hexagonal Se3 Sn1 Te1 (P6_3mc) by r²SCAN+rVV10 => opaque-surface solar absorptance α_sol 44 %, light transmittance τv of a 10 nm layer 16 %, spectral width of the indefinite-permittivity range 0.00 eV, mean ε2 over 800–2500 nm (interband only, no Drude term) 27
Cs4SnGeS6 (Cm) by r²SCAN+rVV10 => ratio of bulk to shear moduli (K/G) 2.49, longitudinal sound velocity 2.71 km/s, vt 1.38 km/s, average sound speed v_avg 1.55 km/s, Debye temperature TD 142 K, minimum phonon thermal conductivity 0.29 W/m-K
orthorhombic F2 K5 O4 Rh1 (Amm2) by r2SCAN => electron mass parallel to the c-axis 6.8 m0, conduction-band effective mass along b 13 m0, electron m* (∥ a) 16 m0
monoclinic Ce2 N4 Ta1 U1 (P2/m) by r2SCAN => magnetization 0.069 T, P(EF) -11 %
monoclinic BiVO4 (bismuth orthovanadate) (C2) by r2SCAN => average partial charge on bismuth by Bader partitioning 2.06 e, average partial charge on vanadium by Bader partitioning 2.26 e, average partial charge on oxygen by Bader partitioning -1.08 e
orthorhombic Au1 Ba1 Ge2 (Cmcm) by r2SCAN => number of 5p electrons per barium atom in filled states 6.0, band center ε_5p − EF of occupied Ba states -13.98 eV, number of 5d electrons per gold atom in filled states 9.6, band center ε_5d − EF of occupied Au states -5.06 eV, number of 4s electrons per germanium atom in filled states 1.6, band center ε_4s − EF of occupied Ge states -8.45 eV
tetragonal Cl4 H2 Rb1 Tl1 (I422) by r²SCAN+rVV10 shifted to the HSE06 gap => refractive index for 589 nm light polarised normal to the c axis 1.86, n (E ∥ c, λ = 589 nm) 1.77
monoclinic Se1 Sn3 Te2 (C2/c) by r²SCAN+rVV10 => shortest Sn–Se distance 3.00 Å, shortest Sn–Te distance 3.10 Å
AuVTe4 (P2/m) by HSE06 => theoretical bandgap energy 0.00 eV
monoclinic Nb2 Ta1 Ti5 (Cm) by r2SCAN => real part of the dielectric constant at a wavelength of 633 nm -1.0, ε2 at 633 nm 19
Ni6AlSi (P4/mmm) by r2SCAN => colour parameter L* 83, a* (CIELAB colour) 0.00, b* coordinate in CIELAB colour space 5, C*ab 5
monoclinic C1 Se5 Zr4 (C2/m) by r2SCAN => density of states at the Fermi energy 0.35 per eV per atom
orthorhombic P1 Pd1 Zr1 (Pnma) by r2SCAN => stiffness matrix element C11 243 GPa, stiffness matrix element C12 145 GPa, stiffness matrix element C13 113 GPa, stiffness matrix element C22 262 GPa, stiffness matrix element C23 144 GPa, stiffness matrix element C33 280 GPa
trigonal Br6 In1 Li1 Np1 (P-31c) by r²SCAN+U => zz component of the Li electric-field-gradient tensor in its principal axis system 0.00 ×10²¹ V/m², zz component of the In electric-field-gradient tensor in its principal axis system -1.13 ×10²¹ V/m², asymmetry parameter η of the In EFG tensor 0.00, unsigned quadrupole coupling constant (QCC) of In 21.0 MHz, highest pure quadrupole resonance frequency of indium 3.50 MHz, zz component of the Br electric-field-gradient tensor in its principal axis system 11.2 ×10²¹ V/m²
rhombohedral Ir1 O3 Sr1 (R-3c) by r2SCAN => ρ × λ (worst axis) 29.3 ×10⁻¹⁶ Ω m², spin polarization of the current -99 %
triclinic C14H38N8NiO12 (P-1) by r²SCAN+rVV10 => net magnetization 0.03 Bohr magnetons per atom